Simulation summary

## YCoAl₂, slab cut parallel to the (001) plane, about 14 Å thick, with Ge for the outermost Al
BEEF-vdW results
WF: 4.4 eV

## CdSiAsP (I212121)
DFT-PBEsol results
orientationally averaged effective hole mass (harmonic average): 0.196 m_0
maximum phonon frequency at Γ (simulation cell): 458.0 cm-1
mixing enthalpy with respect to I4̄2d CdSiP₂ and I4̄2d CdSiAs₂: 6.329 meV/atom

## orthorhombic Hf₂Zn₂Ga (Cmmm), (110) surface plane, 8.0 Å film
HSE12+SOC results
remark: doubtful: it includes the strain energy of another functional's geometry
surface energy per unit area: 2.1 J/m2

## rhombohedral RhPt₃Al₄ (R3), neutral Rh_Pt, 32-atom cell, from the pure elements
hybrid DFT (HSE06) results
remark: doubtful: it includes the strain energy of another functional's geometry
ΔEf: 0.2 eV

## HfPt₂Cu, slab cut parallel to the (100) plane, about 8 Å thick ({110} on the underlying tetragonal axes), with Li for the outermost Cu
DFT (r2SCAN) results
WF: 4.3 eV

## rhombohedral TlBO₃ (R3̄c)
DFT-PBEsol results
ΔEf: -1.6 eV per atom

## cubic CdAuIn (F4̄3m)
DFT (r2SCAN) results
DOS within ~0.4 eV of EF: 0.333 states/eV per atom

## monoclinic W₂Pt₄Ni₃ (C2/m)
TASK results
DOS within ~0.2 eV of EF: 0.421 states/eV per atom

## tetragonal ZrTiSi (P4/nmm), (100) surface plane, 3.8 Å film
BEEF-vdW results
WF: 3.8 eV

## hexagonal MnFeCo₆Ni₆ (P6̄)
MEAM (force field) results
incompressibility: 193 GPa

## InGa5P2As4 (Cm), neutral Ga vacancy (site 4 of 5), 36-atom cell, from the pure elements
DFT-PBEsol results
remark: doubtful
ΔEf: 3.2 eV

## tetragonal Ti₂NbWCo₂ (I4/mmm)
hybrid DFT (HSE06) results
remark: doubtful: it includes the strain energy of another functional's geometry
mixing enthalpy with respect to P4/mmm Ti₃WCo₂ and P4/mmm Nb₃WCo₂: 119.4 meV/atom

## CrOCl (Pmmn), sheet, 2 layers
rev-vdW-DF2 results
cleaving energy: 0.2 J/m2

## tetragonal GdNi₄As₂ (P4₂/mnm), (100) surface plane, 10.8 Å film
DFT-PBEsol results
WF: 4.6 eV

## tetragonal YbSb₂O₄Br (P4/mmm)
DFT (r2SCAN) results
a: 3.723 Å
cell parameter along the c axis: 9.082 Å
calculated density: 7.395 g/cm³
⟨dNN⟩: 2.279 Å
average distance from Br to its 20 nearest neighbors: 3.560 Å

## Mg3WPt12 (P4/mmm), Ca substituting for Mg (site 1 of 2), 1 in 6
N12 results
DOS within ~0.4 eV of EF: 0.693 states/eV per atom

## rhombohedral Ta₆C₃N (R3), B_C (site 3 of 3), 1 in 12
hybrid DFT (HSE06) results
remark: doubtful: it includes the strain energy of another functional's geometry
substitutional energy: 0.4 eV

## SnSi4 (Cm), neutral Si-on-Sn antisite, 30-atom cell, Sn-rich
vdW-DF3-opt1 results
remark: doubtful: it includes the strain energy of another functional's geometry
ΔEf: -0.4 eV

## rhombohedral SnSbAs₂ (R3m), Bi_Sn, 1 in 7
vdW-DF2 results
DOS within ~0.4 eV of EF: 0.504 states/eV per atom

## monoclinic NiAu₅In₄ (C2/m), (010) surface plane, 8.0 Å film
hybrid DFT (HSE06) results
calculated VBM–CBM gap: 0.0 eV

## LuHCl, 2D sheet
r²SCAN+rVV10 results
WF: 3.1 eV

## tetragonal Y₃ScIr₄ (P4/mmm), neutral Ir_Sc, 32-atom cell
hybrid DFT (HSE06) results
DOS within ~0.4 eV of EF: 0.346 states/eV per atom

## tetragonal Ti₄IrAu (P4/mmm), (110) surface plane, 8.6 Å film
DFT (r2SCAN) results
surface energy per unit area: 2.1 J/m2

## hexagonal GaAl₅ (P6̄m2), (112̄0) surface plane, 8.5 Å film
DFT-PBEsol results
WF: 4.1 eV